{"compound": "tetragonal LuCu4Al8", "space_group": "I4/mmm, No. 139", "system": "+0.5% equibiaxial strain in (001)", "method": "DFT-r2SCAN", "lattice strain Δd/d_0 of the (001) planes [%]": -0.233}